Calculated properties

crystal & space group & system & theory & remark & excess energy with respect to bulk at 0 K [eV per atom] & surface excess energy based on nominal area at 0 K [J/m2] \\
\hline
trigonal Pd2Al3 & P-3m1 & suspended (11-20)-oriented film, 0.42 nm in thickness,, thickness of 2 atomic planes & r2SCAN & not checked against measurements & 0.701 & 1.49 \\
tetragonal Os2Al3 & I4/mmm & suspended (001)-oriented film, 2.12 nm in thickness,, 15-atomic-layer slab, Al-terminated on both sides, unrelaxed spacing of 1.26 Å to the subsurface Os layer & PBEsol on rescaled r2SCAN geometries & not checked against measurements & 0.132 & 1.64 \\